First-principles data

r2SCAN+rVV10 run on La₃CuSiSe₇ (P6₃, no. 173) finished: volume = 25 Å³/atom
r2SCAN run on MgNi (Fd-3m) finished: bulk modulus B = 83 GPa
r2SCAN run on Cu₂Zn₂VW₃O₁₆ (P2, no. 3) finished: density = 7.36 g/cm^3, atomisation energy per atom = 5.44 eV per atom, DOS at EF = 0.222 per eV per atom
r2SCAN+rVV10 run on Ca2BiRu2O7 (Cmc21) finished: volume = 12 Å³/atom
r2SCAN+U run on K₂CuV₂O₈ (P2₁, no. 4) finished: density = 3.05 g/cm^3
HSE06 run on PdGe₂ (Pa3̄, no. 205) finished: calculated Eg = 0.0 eV
HSE06 run on Cr₃Si₂O₈ (Cmce, no. 64) finished: maximum on-site magnetic moment = 3.10 μB, Js = 0.00 T, energy of the lowest non-ferromagnetic order relative to the ferromagnetic state = -112 meV per magnetic atom
r2SCAN+rVV10 run on CrGe3Te5 (P3m1) finished: density = 6.19 g/cm^3, E_compound − E_competing phases = 21 meV/atom, atomisation energy per atom = 3.34 eV per atom, DOS at EF = 0.26 per eV per atom
r2SCAN run on Ni₂AsTe (P6̄m2, no. 187) finished: calculated Eg = 0.0 eV
r2SCAN+rVV10 run on Mg₂GeO₄ (Imma, no. 74) finished: net magnetization = 0.0 μB/atom
HSE06 run on Zn16Hf15WO48 (R3) finished: calculated Eg = 1.8 eV
HSE06+D3 run on Cs₄Mg₃As₂S₂ (Cccm, no. 66) finished: volume = 30 Å³/atom